1. PtCuAl, (110) thin film, approximately 8 Å thick: r2SCAN+SOC work function 4.58 eV
2. Mg4CuZn (I422, no. 97), (100) face, 13.1 Å thick film: mBEEF work function 3.57 eV
3. La6In2Al (P-62m, no. 189), (10-10) face, 14.6 Å thick film: DFT (LDA) work function 2.93 eV
4. Pt2Ag3, (110) thin film, roughly 9 Å in thickness, corresponding to a {210} face of the cubic parent: DFT-PBEsol work function 4.83 eV
5. MgYRh (Pnma), (010) surface, 8.1 Å film: TM work function 3.44 eV
6. Mg2Pd3Sn (P-3m1), (10-10) surface, 7.8 Å film: DFT-PBEsol work function 3.88 eV
7. W2RuIr4Cu (P3m1, no. 156), (11-20) face, 6.8 Å thick film: DFT-HSE06 work function 4.50 eV
8. Mg2RhAu (P4/mmm, no. 123), (110) face, 6.9 Å thick film: MS-B86bl work function 4.16 eV
9. molybdenum disilicide (MoSi2), (001) thin film, ≈8 Å thick, Si → As substitution at the outermost Si sites: DFT-PBEsol work function 4.74 eV
10. YAsSe (Pnma), (010) surface, 9.6 Å film: mTASK (remark: doubtful) work function 4.42 eV
11. La4YSe5 (I4/mmm, no. 139), (110) face, 6.0 Å thick film: DFT-PBEsol work function 2.79 eV
12. Ta6Nb, (100) thin film, ~10 Å thick ({210} of the parent cubic lattice), outermost Ta replaced by Hf: DFT-HSE06 work function 3.70 eV
13. RuIrPd (P3m1, no. 156), (11-20) face, 8.1 Å thick film: DFT-HSE06 work function 4.62 eV
14. VMoAs4 (Cm), (010) surface, 9.8 Å film: DFT-r2SCAN work function 4.66 eV
15. MgLaPd4In2 (R-3m, no. 166), (11-20) face, 9.1 Å thick film: DFT-HSE06 work function 3.96 eV
16. Mg3Ge2 (P43212, no. 96), (100) face, 10.6 Å thick film: DFT-r2SCAN work function 3.82 eV